{"compound": "ordered AlP0.5As0.5", "space_group": "#160", "system": "As-site Sn, 25% Sn doping", "method": "rSCAN", "calculated largest eigenvalue gap in the neighborhood of the Fermi level [eV]": 0.293, "calculated ε(lowest unoccupied) − ε(highest occupied) [eV]": 0.000}
{"compound": "moissanite-6H (SiC)", "system": "neutral C vacancy defect (site 3 of 3), 48 atoms/cell", "method": "PBE", "calculated largest eigenvalue gap in the neighborhood of the Fermi level [eV]": 0.613, "calculated ε(lowest unoccupied) − ε(highest occupied) [eV]": 0.119, "measured": "undoped SiC (6H, P63mc): band gap = 3.0 eV (300 K)"}
{"compound": "Bi2Sb4Te9", "space_group": "#1", "system": "neutral Bi vacancy defect (site 2 of 2), 30 atoms/cell", "method": "r2SCAN+D3(BJ)", "calculated largest eigenvalue gap in the neighborhood of the Fermi level [eV]": 0.282, "calculated ε(lowest unoccupied) − ε(highest occupied) [eV]": 0.000}
{"compound": "SiO2", "space_group": "#1", "system": "O-site As (site 3 of 8), sublattice concentration 1/16", "method": "r2SCAN", "calculated largest eigenvalue gap in the neighborhood of the Fermi level [eV]": 2.545, "calculated ε(lowest unoccupied) − ε(highest occupied) [eV]": 1.895, "measured": "undoped SiO2 (phase not stated): band gap = 9.0 eV (indirect)"}
{"compound": "B5P3As2", "space_group": "#160", "system": "neutral Li at an interstitial site, 40 atoms/cell", "method": "r2SCAN", "calculated largest eigenvalue gap in the neighborhood of the Fermi level [eV]": 1.206, "calculated ε(lowest unoccupied) − ε(highest occupied) [eV]": 0.000}
{"compound": "ordered In0.5Al0.5P", "space_group": "#115", "system": "Al-site Ga, sublattice concentration 1/8", "method": "HSE06@PBE", "calculated largest eigenvalue gap in the neighborhood of the Fermi level [eV]": 2.256, "calculated ε(lowest unoccupied) − ε(highest occupied) [eV]": 2.256, "measured": "In0.5Al0.5P (alloy, F-43m): smallest direct gap = 2.61 eV (film, 6e+17 carriers per cm³, p-type cladding layer in laser structure, photoreflectance)"}
{"compound": "SbPO5", "space_group": "#15", "system": "O-site F (site 3 of 3), sublattice concentration 1/20", "method": "HSE06", "calculated largest eigenvalue gap in the neighborhood of the Fermi level [eV]": 2.727, "calculated ε(lowest unoccupied) − ε(highest occupied) [eV]": 1.104, "maximum site-projected spin moment [Bohr magnetons]": 0.302}
{"compound": "scheelite HfGeO4", "system": "neutral Hf vacancy defect, 24 atoms/cell", "method": "HSE06@PBE", "calculated largest eigenvalue gap in the neighborhood of the Fermi level [eV]": 5.673, "calculated ε(lowest unoccupied) − ε(highest occupied) [eV]": 5.673}
{"compound": "InAlO3", "space_group": "#194", "system": "neutral antisite In on the Al sublattice, 30 atoms/cell", "method": "mBJ", "calculated largest eigenvalue gap in the neighborhood of the Fermi level [eV]": 4.172, "calculated ε(lowest unoccupied) − ε(highest occupied) [eV]": 4.172}
{"compound": "NaPt2Se3", "space_group": "#186", "system": "neutral antisite Na on the Pt sublattice (6-fold site), 24 atoms/cell", "method": "revTPSS", "remark": "doubtful: the moment doesn't fit the electron count, so bands are partly filled on this k-mesh", "calculated largest eigenvalue gap in the neighborhood of the Fermi level [eV]": 0.438, "calculated ε(lowest unoccupied) − ε(highest occupied) [eV]": 0.000}
{"compound": "trigonal Se", "space_group": "P3221", "method": "RPBE+D3(BJ)", "calculated largest eigenvalue gap in the neighborhood of the Fermi level [eV]": 0.488, "calculated ε(lowest unoccupied) − ε(highest occupied) [eV]": 0.488, "measured": "band gap = 1.8 eV (0 K)"}
{"compound": "Cs3ScV2O8", "space_group": "#164", "system": "neutral Cs vacancy defect (12-fold site), 28 atoms/cell", "method": "r2SCAN0", "remark": "doubtful: the k-mesh, or the interpolation on it, may be too coarse", "calculated largest eigenvalue gap in the neighborhood of the Fermi level [eV]": 4.680, "calculated ε(lowest unoccupied) − ε(highest occupied) [eV]": 0.502}
{"compound": "Ba2TiSnO6", "space_group": "#38", "system": "neutral O vacancy defect (next to 1 Sn and 1 Ti), 40 atoms/cell", "method": "PBEsol0", "calculated largest eigenvalue gap in the neighborhood of the Fermi level [eV]": 3.139, "calculated ε(lowest unoccupied) − ε(highest occupied) [eV]": 3.139}
{"compound": "Mg2Zr3O8", "space_group": "P63mc", "system": "neutral Zr vacancy, 26-atom cell", "method": "HSE06@PBE", "calculated largest eigenvalue gap in the neighborhood of the Fermi level [eV]": 2.641, "calculated ε(lowest unoccupied) − ε(highest occupied) [eV]": 1.333, "cell spin magnetic moment [Bohr magnetons]": 4, "maximum site-projected spin moment [Bohr magnetons]": 0.473}
{"compound": "BN", "space_group": "#216", "system": "B-site Al, sublattice concentration 1/27", "method": "GFN1-xTB (tight binding)", "calculated largest eigenvalue gap in the neighborhood of the Fermi level [eV]": 7.439, "calculated ε(lowest unoccupied) − ε(highest occupied) [eV]": 7.439, "measured": "undoped BN (cubic, F-43m): band gap = 6.4 eV"}
{"compound": "InGa2AlO6", "space_group": "#146", "system": "In-site Zn, sublattice concentration 1/4", "method": "PBE+D3", "remark": "doubtful: a missing or small moment may come from starting with too little spin, or none", "calculated largest eigenvalue gap in the neighborhood of the Fermi level [eV]": 2.796, "calculated ε(lowest unoccupied) − ε(highest occupied) [eV]": 0.000}